otherwise adsorbate-free Si(001)-(2×1), reaction CH3* + H* → CH4(g) (recombinative desorption) at the two atoms of one dimer (Ge-CH3 and Ge-H), periodic surface cell, 2.36 nm²
functional: rev-vdW-DF2//r²SCAN+rVV10
remark: not checked against measurements; other bonds change too; the surface rearranged as it relaxed
ΔE_rxn (separated products): 0.67 eV
surface reaction energy excluding product desorption: 0.49 eV
ΔE_des of the gaseous product: 0.18 eV

gas-phase dissociative ionization e⁻ + RhMeCl → RhCl + CH3⁺ + 2 e⁻
functional: r²SCAN-D4//ωB97X-D3(BJ)
remark: not checked against measurements
0 K thermochemical threshold energy: 12.36 eV

gaseous AgO, name: silver monoxide
functional: ωB97X-D3(BJ)
Hirshfeld atomic charge of Ag: 0.40 e
Hirshfeld atomic charge of O: -0.40 e
Hirshfeld spin population ρ_spin(Ag): -0.01
Hirshfeld spin population ρ_spin(O): 1.01

symmetric Σ9 (221)[1-10] tilt boundary with P-for-Al substitution in NiAl (CsCl prototype), GB solute coverage = 1.35 atoms nm⁻²
functional: RPBE
remark: not checked against measurements; a lower structure may exist
energy of segregation from the same kind of site in bulk NiAl to the most stable site (negative if bound): -0.93 eV

CHOH adsorbed on Mo(110) with an O precoverage of 6.2 nm⁻², cell cross-section 1.12 nm^2
functional: RPBE//rev-vdW-DF2
remark: the same calculation in rev-vdW-DF2 missed its lab check on clean surfaces; an adsorbed state may be short-lived
adsorption energy difference from the bare surface (positive if weaker): 0.46 eV

unsupported 7-cation-layer ZrO2 (112) slab cleaved from the tetragonal P42/nmc phase, indices based on a 3.6 × 3.6 × 5.2 Å unit cell, bare surfaces
functional: r²SCAN+rVV10
remark: not checked against measurements
average cation Bader charge in cation layer 1 from the surface (averaged over both surfaces): 2.60 e
average cation Bader charge in cation layer 2 from the surface (averaged over both surfaces): 2.66 e
average cation Bader charge in cation layer 3 from the surface (averaged over both surfaces): 2.70 e
average cation Bader charge in cation layer 4 from the surface (averaged over both surfaces): 2.68 e

one Pd atom on free-standing graphene with a single C vacancy, at 4% biaxial tension
functional: r²SCAN+rVV10
remark: not checked against measurements; the saddle is unconfirmed; leaving the opening costs more
trans-sheet penetration energy barrier measured from the as-landed position: 1.73 eV

w-aluminium nitride, Si_Al–B_Al center, lowest-energy configuration for each charge state
functional: HSE06 hybrid DFT
remark: not checked against measurements
E_f(strained) − E_f(unstrained) for q = -1 at EF = E_VBM, hydrostatic ΔV/V0 = -1.5%: -103 meV
E_f(strained) − E_f(unstrained) for q = -1 at EF = E_VBM, hydrostatic ΔV/V0 = +1.5%: 93 meV
strain-induced shift in formation energy under -2% in-plane biaxial strain on (001), q = -1, EF = E_VBM: -65 meV
strain-induced shift in formation energy under +2% in-plane biaxial strain on (001), q = -1, EF = E_VBM: -30 meV
change in defect formation energy at -1% strain under uniaxial stress along [100] for charge state -1, most favorable orientation, Fermi level at the VBM: -92 meV
change in defect formation energy at +1% strain under uniaxial stress along [100] for charge state -1, most favorable orientation, Fermi level at the VBM: -62 meV